cubic Y2O3 in Ia-3, Al on Y's site next to interstitial H, charge 0, spin 1/2, on the Y site with 6 O at a mean 2.28 Å, about C1 symmetry, nucleus: Al with 4 O at 1.85 to 1.89 Å, part of the defect, 4.0 Å from the atom with the most spin by PBEsol on HSE06 geometries (remark: this charge is never the stable one; the isotropic part lacks core polarization) => isotropic ²⁷Al HFCC -0.39 MHz, axial part b of the aluminum-27 hyperfine interaction (A∥ = A_iso + 2b) 0.32 MHz
bare Cu(111), reaction C5H5* + H* → CpH (ligand's removal by adsorbed hydrogen; following CpH → C5H5* + H*), 0.88 nm² cell by transition-state theory on r2SCAN+rVV10 (remark: not checked against measurements; the products lie above the transition state) => log10 k (k in s⁻¹) at 100 °C -2.3, log10 k (k in s⁻¹) at 200 °C 0.9, log10 k (k in s⁻¹) at 300 °C 3.0, log10 k (k in s⁻¹) at 400 °C 4.5
2H-WSe2 (P63/mmc) with a substitutional S_Se density of 6.7×10²⁰ cm⁻³ (2.08% of the Se sublattice), bulk layered host at its undoped r2SCAN+rVV10 lattice constants, regularly spaced neutral dopants, without spin-orbit effects by HSE06 on r2SCAN+rVV10 geometries (remark: not checked against measurements) => host-core-aligned shift of the valence band maximum (VBM) with doping 0.006 eV, remaining spectral weight at the top of the valence band 100 %, S contribution to the valence band maximum 0.7 %, ΔE_CBM (doped minus undoped, host cores aligned) 0.009 eV, retained spectral weight at the conduction band minimum (CBM) 100 %, fraction of the conduction band edge state on sulfur 0.4 %
a shorted capacitor of tetragonal (P42/nmc) ZrO2 (100) between Ta-ended TaN(111) electrodes, 8 cation planes thick, clamped to the polar phase's lattice, pseudocubic indices, fourfold axis in the plane along the polar phase's long axis, rock-salt TaN strained to fit the film, abrupt single-domain model by TASK on r2SCAN+rVV10 geometries (remark: not checked against measurements; an electrode reconstructed) => magnitude of the out-of-plane electric field in the film 1.4 MV/cm
the reactant complex of the gas-phase reaction Hf(CH3O)(MeCp)2(CH3) + HOSiH2OSiH2OH → Hf(OSiH2OSiH2OH)(CH3O)(MeCp)(CH3) + MeCpH, singlet; path: direct proton transfer from the second OH; second reactant: a molecular model of a pair of neighbouring silanols; surface modeled: silica; MeCpH: 1-methylcyclopentadiene by PBE0-D3(BJ)//ωB97X-D3(BJ) (remark: not checked against measurements) => enthalpy at 298 K with respect to the infinitely separated reactants -59.3 kJ mol⁻¹
zinc-blende CdS in F-43m, Bi on Cd's site by DD-RSH-CAM => nearest-neighbor Bi-S distance (charge state +2) 2.58 Å, displacement of Bi from the lattice site in charge state +2 0.04 Å, nearest-neighbor Bi-S distance (charge state +1) 2.65 Å, displacement of Bi from the lattice site in charge state +1 0.10 Å
the reaction Rh(C2H4)2(Cp)* → Rh(C2H4)(Cp)* + C2H4* on Rh(211) precovered with 11.2 H per nm², 1.78 nm² cell by harmonic transition-state theory on r2SCAN+rVV10//rev-vdW-DF2 (remark: the same calculation in rev-vdW-DF2 missed its lab check on clean surfaces' barriers; an adsorbate's ring lies on the surface, and has nearly left its metal; an adsorbed state may be short-lived; the slab's lower magnetic state isn't used; may be too fast, as any rise to the separated fragments isn't counted; further bonds break past the saddle) => log10(k_f/s⁻¹) at 200 °C 12.7, log10(k_f/s⁻¹) at 300 °C 12.8, log10(k_f/s⁻¹) at 400 °C 12.8
beta-Si3N4, interstitial iridium atom (Ir_i), charge 0, spin 1/2, about C1 symmetry, nucleus: Si with 4 N at 1.72 to 1.77 Å, 2.69 Å from the atom with the most spin by r2SCAN on HSE06 geometries => net unpaired spin inside the atomic Voronoi polyhedron -0.004 electrons
the reaction SiHCl3* → SiHCl2* + Cl* on Si-terminated tetragonal MoSi2(112) precovered with 8.1 Cl per nm², 1.24 nm² cell by harmonic transition-state theory on r2SCAN+rVV10//rev-vdW-DF2 (remark: the same calculation in rev-vdW-DF2 missed its lab check on clean surfaces' barriers; the layer has a lower arrangement that the search missed; the surface itself rearranges; the layer rearranges into a higher form than its reference, and a lower one may exist; may include a further rebuilding of the surface) => log10 of the reactive sticking probability at 300 °C, assuming no blocking by the layer -27.3
adsorbate-free Ir(111) surface, ordered monolayer of the thiol C11H24S (R-SH → RS* + ½ H2, R = undecyl), packing density 4.49 molecules/nm², 2 per supercell by BEEF-vdW on rev-vdW-DF2 geometries (remark: this kind of calculation missed its lab check; such changes were mostly too negative) => ΔWF upon coating -1.93 eV
amorphous SiO2 with 4.1 OH/nm², band of the Si-O stretch of OH bonded to Si (mixed with the motion of the slab's own bonds; the lower in wavenumber of 2 such; one mode per cell) at the reacting site before the step O-H* + (O)2Hf(C5H5)(NMe2)* → (O)3Hf(C5H5)* + HNMe2 (earlier: HfCp(NMe2)3 binds at O-H and loses NMe2 as HNMe2, then the grafted group loses NMe2 as HNMe2 to another O-H), A_cell = 1.5 nm² by r2SCAN+rVV10 (remark: one small patch, and a learned potential made the glass) => average length of the stretching bonds 1.625 Å, Cartesian spring constant between the bonded atoms along the internuclear axis 26.9 eV/Å², contribution of the assigned motion to the band 67 %
hydroxyl-covered (0001) plane of α-phase Al2O3 with 15.3 × 10¹⁴ bridging OH groups per cm², ordered monolayer of the aminosilane C10H16F9NSi (O-H* + R-SiMe2(NMe2) → O-SiMe2R* + HNMe2, R = 1H,1H,2H,2H-perfluorohexyl), packing density 2.56 molecules/nm², 2 per supercell by rev-vdW-DF2 => number of gauche dihedrals in the tail chains 0 per cell, mean number of surface anchoring bonds 1 per molecule, average Si–O bond length (molecule–surface) 1.67 Å
wurtzite GaN in P63mc, Fe on Ga's site next to Li on Ga's site, charge +1, spin 3, about Cs symmetry, nucleus: Ga with 4 N at 1.93 to 1.96 Å, 3.2 Å from the atom with the most spin, mean of 2 alike, the lower in isotropic coupling's size of 2 such by HSE06 (remark: may be spin-contaminated; the isotropic part lacks core polarization) => ⁶⁹Ga isotropic hyperfine coupling -11.2 MHz, anisotropic part (A∥ − a_iso)/2 of the ⁶⁹Ga hyperfine interaction 1.07 MHz
the gas-phase protolysis BHBr2 + H2 → BH2Br + HBr by transition-state theory with Eckart tunneling on PW6B95-D3(BJ)//ωB97X-D3(BJ) (remark: the same calculation in ωB97M-V missed its lab check on rates) => log₁₀ of the rate coefficient in cm³ molecule⁻¹ s⁻¹ at 100 °C in the high-pressure limit -27.9, log₁₀ of the rate coefficient in cm³ molecule⁻¹ s⁻¹ at 200 °C in the high-pressure limit -24.5, log₁₀ of the rate coefficient in cm³ molecule⁻¹ s⁻¹ at 300 °C in the high-pressure limit -22.2, log₁₀ of the rate coefficient in cm³ molecule⁻¹ s⁻¹ at 400 °C in the high-pressure limit -20.6
InGaZnO4 (amorphous), O atom (bonded to 2 In, 1 Ga and 1 Zn; 2.52 Å from the defect) at an O vacancy holding one H (charge -1; as H on metal; the missing O was bonded to 1 In, 2 Ga and 1 Zn; nearest metals Zn at 1.9 Å, Ga at 1.9 Å, In at 2.5 Å, Ga at 2.9 Å and Ga at 3.1 Å) by LAK on r2SCAN geometries (remark: such values missed their lab check; a learned potential made the glass; it may ionize in a larger cell; metals trap two of the electrons, and in HSE06 such forms are almost never as stable as charge +1; includes a lasting rearrangement of the glass) => ¹⁷O quadrupole coupling constant (C_Q) 5.05 MHz
AlN, lithium-vacancy pair (Li_Al–V_N), charge 0, spin 1/2, about Cs symmetry, nucleus: Li with 3 N at 1.94 to 1.96 Å, part of the defect, 3.42 Å from the atom with the most spin by HSE06 => ⁷Li principal hyperfine coupling constant of smallest magnitude -1.48 MHz, ⁷Li principal hyperfine coupling constant of intermediate magnitude -1.54 MHz, largest-magnitude principal value of the ⁷Li hyperfine tensor 3.10 MHz
zinc-blende CdTe in F-43m, Ag on Cd's site, net spin 1 μB at charge 0 and 0 μB at charge -1 by r²SCAN (remark: depends on the cell's size; such values missed their lab check) => luminescence band width at 0 K for capture of an electron by the defect with charge 0 0.07 eV
bare GaP(110), etch step PF3(g) → F (on 1 Ga) + PF2 (on 1 P) (PF3 breaking its P-F bond), 1.25 nm² cell by transition-state theory on RPBE//r2SCAN+rVV10 (remark: not checked against measurements) => lg(r/s⁻¹) per free surface site at 25 °C, starting from the gas at a pressure of 1 Torr -13.8, lg(r/s⁻¹) per free surface site at 250 °C, starting from the gas at a pressure of 1 Torr -7.5, lg(r/s⁻¹) per free surface site at 600 °C, starting from the gas at a pressure of 1 Torr -3.9
polar orthorhombic (Pca21) HfO2 with Mg on 6.25% of the cation sites and compensating vacancies on 3.12% of the O sites, (111) film at -2% biaxial strain, one quasi-random Hf30Mg2O62 cell, uniform polarization reversal with oxygen crossing the cation planes, through Pbcm by LDA (remark: not checked against measurements) => energy barrier to polarisation reversal, ΔE_b 149.1 meV per formula unit, energy offset of the reversed-polarization state from the starting state, without dopant migration 10.1 meV per formula unit, half the switched polarization along c 68.6 μC cm⁻²
bare W(110) slab, surface W atom (bonded to 10 W, and to F of the adsorbate; level with the adsorbate-free surface's top heavy atom; one of 5 alike) beside reacted SF4 (split into S (on W) and 4 × F (on W)), surface coverage 0.88 nm⁻² by r2SCAN on r2SCAN+rVV10 geometries (remark: other products may be lower) => Bader effective charge of tungsten in the ground state 0.28 e, Bader charge on W in the core-hole state, including the charge of the hole -0.27 e, CLS_max − CLS_min for W 4f7/2 over like atoms (initial state) 0.19 eV
amorphous In-Ga-O with In:Ga = 1:1, Ga atom (bonded to 4 O; 2.81 Å from the defect) at an O vacancy (charge +2; the missing O was bonded to 3 In; nearest metals In at 2.7 Å, In at 2.7 Å, Ga at 2.8 Å, In at 2.9 Å and In at 3.2 Å) by r²SCAN (remark: not checked against measurements; a learned potential made the glass; without the cell's charged background, about 0.2 eV higher per unit of positive charge; with the core hole its sign may differ) => initial-state Ga 1s core-level shift (CLS) from the mean Ga binding energy in the defect-free film 0.00 eV, initial-state ΔBE(Ga 1s) vs. the same atom without the defect 0.09 eV
fluorine in-diffusion at the Al-terminated (001) surface of θ-CuAl2, 1.4 F nm⁻², initial state: lowest-energy site ≤ 2.15 Å deep, final state: lowest-energy site 2.15–5 Å deep by r2SCAN+rVV10 on rescaled rev-vdW-DF2 geometries (remark: not checked against measurements) => zero-point-exclusive overall barrier height 0.53 eV
reaction TiF4* + Al* → TiF3* + AlF* on Al-terminated γ-TiAl(110) precovered with 17.5 Al per nm², lateral cell area: 1.37 nm² by RPBE//rev-vdW-DF2 (remark: the clean surface's value is doubtful; the barrier may be too low, as DFT didn't follow the whole path) => change in transition-state energy from the clean surface, with both energies relative to the gas 1.09 eV
RuF5* → RuF4* + F* step on Al-terminated RuAl(100) at a CH3 precoverage of 5.6 nm⁻², lateral cell area: 1.07 nm² by harmonic transition-state theory on RPBE//rev-vdW-DF2 (remark: the layer rearranges into a higher form than its reference, and a lower one may exist; any barrier to entering the layer is left out) => log10 of the reactive sticking probability at 300 °C, assuming no blocking by the layer 0.0
H-covered Ge(111) with one adatom bound to each topmost Ge, etch step (*Ge)Ge(OH)3 + HCl(g) → *GeH + GeCl(OH)3(g) (HCl breaking the last Ge-Ge back bond), 1.25 nm² slab model by r2SCAN+rVV10 (remark: this method missed its lab check on barriers) => E_a (from the adsorbed state) 1.51 eV, E_TS (relative to separated reactants) 1.05 eV, ΔE‡_rev (adsorbed products → TS) 1.33 eV
amorphous 1:3:2 indium-gallium-zinc oxide, metal with a share of the trapped electrons at an O vacancy holding one H (charge -1; with two electrons trapped on metals) by r²SCAN (remark: such values missed their lab check; a learned potential made the glass; some sites may ionize in a larger cell; some sites include a lasting rearrangement of the glass; most sites are probably less stable than at charge +1) => site-averaged magnitude of the ⁶⁷Zn NMR quadrupolar coupling C_Q (11 such Zn sites) 23.7 MHz, ⁶⁷Zn C_Q magnitude (min of 11 Zn sites) 11.6 MHz, ⁶⁷Zn NMR quadrupolar coupling magnitude abs(C_Q), highest of 11 Zn sites 44.9 MHz, 1σ scatter of absolute ⁶⁷Zn C_Q values over 11 sites occupied by Zn 13.4 MHz, ⟨abs(C_Q)⟩ of ⁶⁷Zn over 3 sites bonded to 2 O 43.7 MHz, ⟨abs(C_Q)⟩ of ⁶⁷Zn over 8 sites bonded to 3 O 16.2 MHz
amorphous In-Ga-Zn oxide (In:Ga:Zn = 2:3:1), O atom (bonded to 1 In, 2 Ga and 1 Zn at 1.89 to 2.13 Å), defect-free, quenched sample 5 by LAK on r2SCAN geometries (remark: such values missed their lab check; a learned potential made the glass) => ¹⁷O quadrupole coupling constant (C_Q) -1.96 MHz
2×1-reconstructed Si(100) slab with both atoms of every dimer singly H-terminated, Cu atom (in C5H12CuNO; bonded to O and N, and to 2 Si of the surface) of the adsorbed product of the step Si-H* + Cu(dmap)2 → Si-Cu(dmap)* + Hdmap (dmap = 1-dimethylamino-2-propoxo), surface coverage 0.85 nm⁻² by HSE06 ΔSCF on r2SCAN+rVV10 geometries (remark: its lab check passed, but had no case like this; its calibration, in a metal, may not carry over; the product may have lower forms; less sure for a transition metal in a compound) => Cu 2p3/2 binding energy (referenced to the vacuum level of the adsorbate-free surface, calibrated to one measured line) 937.53 eV
bare Ru(0001) slab, O atom (bonded to H and P; one of 2 alike) of intact adsorbed BuPO3H2, surface coverage 0.63 nm⁻² by r2SCAN ΔSCF on r2SCAN+rVV10 geometries (remark: its lab check passed, but had no case like this) => O 1s BE (vs. E_F, one-point calibration to experiment) 532.98 eV
monoclinic ZrO2 in P2_1/c, monoclinic, scandium-hydrogen pair (Sc_Zr–H_i), charge -1, spin 1/2, about C1 symmetry, nucleus: O with 4 Zr at 2.14 to 2.29 Å, 2.21 Å from the atom with the most spin by r2SCAN on HSE06 geometries (remark: this charge is never the stable one; in a test radical the isotropic part was over 25% off the all-electron value) => ¹⁷O Fermi contact term -3.10 MHz, electron–nuclear dipolar coupling constant T for ¹⁷O (A∥ = A_iso + 2T) -5.65 MHz
reaction Sc(acac)2* → Sc(CH3C(O)CHC(CH2)O)(acac)* + H* on Sc/Si-terminated ScSi(010) (axes c < a < b), acac: acetylacetonate by r2SCAN+rVV10//rev-vdW-DF2 (remark: this method puts whole depositions too far uphill) => Δ_rE for separately adsorbed species -0.47 eV
the aqueous conversion of [Ga(CH2N5)(CH3N5)(OH)2(H2O)] (trigonal bipyramidal, singlet, ligand bound by 2 ring N, protonated at ring N) to [Ga(CH3N5)2(OH)3] (trigonal bipyramidal, singlet, ligand bound by 2 ring N, protonated at ring N ×2), balanced by liquid water; ligand, in any protonation state: 5-aminotetrazolate by LC-ωPBE-D3(BJ)/SMD//B3LYP-D4 with no outer waters (remark: not checked against measurements) => standard-state Gibbs free energy change (25 °C) 3.4 kJ mol⁻¹